DFT results

SrPb2Te3 (C2/m), Sn substituting for Pb, 1 in 10 / HSE06 hybrid DFT / substitution energy 0.47 eV